Calculated properties

LAK on r2SCAN geometries gives a Zn atom (bonded to 3 O and 1 H; to 4 O without the defect; 1.76 Å from the defect) at interstitial H (charge -1; as H on metal; nearest metals Zn at 1.6 Å, Zn at 1.8 Å, In at 2.2 Å, Zn at 2.6 Å and Zn at 3.4 Å) in amorphous In-Zn-O with In:Zn = 1:3 (remark: such values missed their lab check; a learned potential made the glass; usually not the lowest form at this charge; includes a lasting rearrangement of the glass) a quadrupole coupling C_Q of ⁶⁷Zn of 25.2 MHz.
HSE06 ΔSCF gives a Hf atom (bonded to 7 O at 2.05 to 2.37 Å; 2.9 Å from the defect's centre; 3.1 Å into the amorphous HfO2 from the interface) at an O vacancy (charge +1; spin moment 1 μB; 1.7 Å into the amorphous HfO2 from the interface) in a stack of amorphous Al2O3 with an amorphous HfO2 overlayer (remark: atoms' shifts narrowly missed their lab check; one small model of the interface; the mean of any spin-split line; includes a wider rearrangement of the stack; the carrier is trapped on other atoms nearby; includes a move of the unpaired electrons, which photoemission may not show; the frozen core made Hf's shifts 21% too large in test molecules) a core-level Hf 4f binding-energy shift (relative to the mean line inside the amorphous HfO2 without the defect) of 0.26 eV.
PBEsol + Boltzmann transport with a constant relaxation time gives LuAlSi (space group Cmcm, no. 63) (relaxed using the r2SCAN functional, a the shortest axis and b the longest) (remark: the same calculation in r2SCAN missed its lab check on Hall coefficients for a constant mean free path; the mean Hall coefficient's sign depends on the scattering that is assumed; so anisotropic that a polycrystal's value can lie far from the mean) an ordinary weak-field Hall coefficient at 295 K (negative if electron-like) (field along a) of -2.93 ×10⁻¹⁰ m³/C, an ordinary weak-field Hall coefficient at 295 K (negative if electron-like) (field along b) of -3.15 ×10⁻¹⁰ m³/C, an ordinary weak-field Hall coefficient at 295 K (negative if electron-like) (field along c) of 3.74 ×10⁻¹⁰ m³/C and an ordinary weak-field Hall coefficient at 295 K (negative if electron-like) (averaged over directions) of -0.778 ×10⁻¹⁰ m³/C.
HSE06 on r2SCAN geometries gives a Ga atom (neighbours O at 1.80, 1.83, 1.89 and 1.93 Å; nearest metal Ga at 3.06 Å; 4.47 Å from the defect) at interstitial H (charge 0; as H on metal; nearest metals Ga at 2.2 Å, In at 2.8 Å, Ga at 2.8 Å, Ga at 3.0 Å and Ga at 3.1 Å) in amorphous In-Ga oxide (In:Ga = 1:5) (remark: a learned potential made the glass; the structure isn't a minimum in HSE06; this method's Ga and In couplings were 30 to 70% too small in two measured radicals; the isotropic part lacks core polarization; this form is never the stable one in HSE06) an isotropic ⁶⁹Ga hyperfine coupling of 13.9 MHz, a principal ⁶⁹Ga hyperfine value (smallest in size) of 11.7 MHz, a principal ⁶⁹Ga hyperfine value (middle in size) of 11.9 MHz and a principal ⁶⁹Ga hyperfine value (largest in size) of 18.2 MHz.
r2SCAN meta-GGA predicts that Ta-doped Σ5 (210)[001] symmetric tilt grain boundary in fcc Ir (Ir-site substitution, solute areal density 3.03 nm⁻²) has a shortest Ta-Ir distance of 2.61 Å, a Bader charge of the Ta solute of 1.76 e and an expansion normal to the boundary, relative to the clean one of 0.04 Å.
r2SCAN+rVV10//rev-vdW-DF2 gives NH2/Ru(10-15) (slab cell with a surface area of 1.35 nm²) a mean formation energy per adsorbate (13.3 per nm², against NH3(g) and H2(g)) of -0.40 eV and a mean formation energy per adsorbate (14.8 per nm², against NH3(g) and H2(g)) of -0.24 eV.
ωB97X-D3(BJ) gives gaseous Ca(O2CH)2 (name: bis(formato)calcium) a zero-point energy of 1.276 eV.
r2SCAN ΔSCF on r2SCAN+rVV10 geometries gives an O atom (in ClMoO2; bonded to Mo) of reacted MoO2Cl2 (split into ClMoO2 (on O and Y) and Cl (on Y)) on (111)-oriented bixbyite Y2O3 with a bare surface (adsorbate coverage of 0.52 per nm²) (remark: its lab check passed, but had no case like this; other products may be lower) a core-level O 1s binding energy (from the vacuum level of the adsorbate-free surface, calibrated to one measured line) of 535.51 eV, a core-level O 1s binding-energy shift (relative to the substrate's own line) of 1.70 eV, an initial-state part of the O 1s shift (relative to the substrate's own line) of 1.86 eV and a final-state (screening) part of the O 1s shift (relative to the substrate's own line) of -0.16 eV.